When orthorhombic calcium titanium antimonide CaTiSb3 (Pbcm) is calculated with r2SCAN+rVV10, the modulus of the Ti atomic spin moment with SO coupling is 0.15 μ_B and the total spin moment M_spin with spin–orbit coupling (SOC) is 0.22 μB per formula unit.
When rhombohedral manganese tin sulfide MnSnS2 (R-3m) is calculated with r²SCAN, the modulus of the Mn atomic spin moment with SO coupling is 3.62 μ_B and the total spin moment M_spin with spin–orbit coupling (SOC) is 3.77 μB per formula unit.
We ran r²SCAN on Y2TaMnSi2 (P-4m2) and found that its modulus of the Ta atomic spin moment with SO coupling is 0.33 μ_B, its modulus of the Mn atomic spin moment with SO coupling is 3.17 μ_B and its total spin moment M_spin with spin–orbit coupling (SOC) is 3.30 μB per formula unit.
When rhombohedral intermetallic YSc2Hf (R3m) is calculated with r²SCAN, the modulus of the Y atomic spin moment with SO coupling is 0.25 μ_B.
We ran r2SCAN+rVV10 on monoclinic rubidium uranium zirconium sulfide Rb2U2ZrS6 (C2/m) and found that its modulus of the U atomic spin moment with SO coupling is 2.24 μ_B, its modulus of the Zr atomic spin moment with SO coupling is 0.27 μ_B and its total spin moment M_spin with spin–orbit coupling (SOC) is 5.77 μB per formula unit.
We ran r2SCAN+U+rVV10 on Rb2PbMnCl6 (Fm-3m) and found that its modulus of the Mn atomic spin moment with SO coupling is 4.44 μ_B.
We ran r²SCAN on triclinic strontium copper neptunium oxide SrCuNpO5 (P-1) and found that its modulus of the Cu atomic spin moment with SO coupling is 0.58 μ_B.
We ran r2SCAN+U on trigonal rubidium nickel plutonium oxide Rb3NiPu2O9 (P-3m1) and found that its modulus of the Ni atomic spin moment with SO coupling is 1.66 μ_B and its total spin moment M_spin with spin–orbit coupling (SOC) is 4.79 μB per formula unit.
We ran r2SCAN+rVV10 on Fr2PaTe3 (C2/m) and found that its modulus of the Pa atomic spin moment with SO coupling is 0.99 μ_B.
We ran r²SCAN on hexagonal scandium chromium antimonide Sc6CrSb2 (P-62m) and found that its modulus of the Cr atomic spin moment with SO coupling is 3.10 μ_B and its total spin moment M_spin with spin–orbit coupling (SOC) is 0.87 μB per formula unit.
When rhombohedral potassium cerium uranium sulfide K4CeU3S8 (R-3m) is calculated with r2SCAN+rVV10, the modulus of the Ce atomic spin moment with SO coupling is 1.05 μ_B, the modulus of the U atomic spin moment with SO coupling is 2.42 μ_B and the total spin moment M_spin with spin–orbit coupling (SOC) is 9.66 μB per formula unit.
When CrMnPt14 (P4/mmm) is calculated with r²SCAN, the modulus of the Cr atomic spin moment with SO coupling is 3.07 μ_B, the modulus of the Mn atomic spin moment with SO coupling is 4.03 μ_B and the total spin moment M_spin with spin–orbit coupling (SOC) is 1.93 μB per formula unit.
We ran r²SCAN on Ac2AgPuO8 (P-1) and found that its modulus of the Pu atomic spin moment with SO coupling is 0.93 μ_B and its total spin moment M_spin with spin–orbit coupling (SOC) is 0.94 μB per formula unit.
When Ta4Mn2N (Fd-3m) is calculated with r²SCAN, the modulus of the Mn atomic spin moment with SO coupling is 2.38 μ_B.
When tetragonal AtEuH (P4/nmm) is calculated with r2SCAN+rVV10, the modulus of the Eu atomic spin moment with SO coupling is 6.68 μ_B and the total spin moment M_spin with spin–orbit coupling (SOC) is 6.98 μB per formula unit.
When rhombohedral copper vanadium telluride Cu3V4Te8 (R3m) is calculated with r²SCAN, the modulus of the Te atomic spin moment with SO coupling is 0.10 μ_B and the total spin moment M_spin with spin–orbit coupling (SOC) is 8.12 μB per formula unit.
We ran r²SCAN on monoclinic O6PuSe2 (P21/c) and found that its modulus of the Pu atomic spin moment with SO coupling is 3.40 μ_B and its total spin moment M_spin with spin–orbit coupling (SOC) is 3.85 μB per formula unit.
We ran r²SCAN on orthorhombic intermetallic V2RhIr3 (Cmmm) and found that its modulus of the V atomic spin moment with SO coupling is 0.52 μ_B and its total spin moment M_spin with spin–orbit coupling (SOC) is 0.79 μB per formula unit.
When HfFeRh4Zn2 (P4/mmm) is calculated with r²SCAN, the modulus of the Fe atomic spin moment with SO coupling is 3.43 μ_B, the modulus of the Rh atomic spin moment with SO coupling is 0.35 μ_B and the total spin moment M_spin with spin–orbit coupling (SOC) is 4.39 μB per formula unit.
We ran r2SCAN+rVV10 on rhombohedral sodium uranium plutonium selenide Na4UPu3Se8 (R-3m) and found that its modulus of the U atomic spin moment with SO coupling is 2.38 μ_B, its modulus of the Pu atomic spin moment with SO coupling is 4.71 μ_B and its total spin moment M_spin with spin–orbit coupling (SOC) is 17.45 μB per formula unit.
When monoclinic Br2Ce2I3 (C2/m) is calculated with r2SCAN+U, the modulus of the Ce atomic spin moment with SO coupling is 1.38 μ_B and the total spin moment M_spin with spin–orbit coupling (SOC) is 2.98 μB per formula unit.
We ran r2SCAN+U on rhombohedral thallium mercury uranium iodide TlHg2UI6 (R-3) and found that its modulus of the U atomic spin moment with SO coupling is 1.43 μ_B.
We ran r²SCAN on orthorhombic intermetallic Co5Pt (Amm2) and found that its modulus of the Co atomic spin moment with SO coupling is 1.98 μ_B, its modulus of the Pt atomic spin moment with SO coupling is 0.41 μ_B and its total spin moment M_spin with spin–orbit coupling (SOC) is 9.58 μB per formula unit.
When orthorhombic FeNOYb (Pca21) is calculated with r²SCAN, the modulus of the Yb atomic spin moment with SO coupling is 0.21 μ_B and the modulus of the Fe atomic spin moment with SO coupling is 3.11 μ_B.
When tetragonal intermetallic Sc5Ni2Bi (I4/mcm) is calculated with r²SCAN, the modulus of the Sc atomic spin moment with SO coupling is 0.13 μ_B and the total spin moment M_spin with spin–orbit coupling (SOC) is 1.35 μB per formula unit.
When CuTi2Te4 (Fd-3m) is calculated with r2SCAN+rVV10, the modulus of the Ti atomic spin moment with SO coupling is 0.57 μ_B and the total spin moment M_spin with spin–orbit coupling (SOC) is 1.06 μB per formula unit.
When monoclinic sodium lead uranium sulfide Na2Pb3US6 (C2/m) is calculated with r2SCAN+rVV10, the modulus of the U atomic spin moment with SO coupling is 1.79 μ_B.
We ran r2SCAN+rVV10 on triclinic Br6CsCuI (P1) and found that its modulus of the Cu atomic spin moment with SO coupling is 0.49 μ_B.
When rhombohedral cesium potassium plutonium fluoride CsK2PuF6 (R3) is calculated with r2SCAN+U, the modulus of the Pu atomic spin moment with SO coupling is 4.22 μ_B and the total spin moment M_spin with spin–orbit coupling (SOC) is 4.86 μB per formula unit.
When tetragonal manganese palladium telluride Mn2Pd9Te (P4/mmm) is calculated with r²SCAN, the modulus of the Mn atomic spin moment with SO coupling is 4.19 μ_B and the total spin moment M_spin with spin–orbit coupling (SOC) is 10.29 μB per formula unit.
We ran r²SCAN on monoclinic intermetallic Sc3Fe2Sn4 (C2/m) and found that its modulus of the Fe atomic spin moment with SO coupling is 2.66 μ_B.
When orthorhombic potassium barium osmium oxide K2BaOsO5 (Immm) is calculated with r²SCAN, the modulus of the Os atomic spin moment with SO coupling is 0.69 μ_B.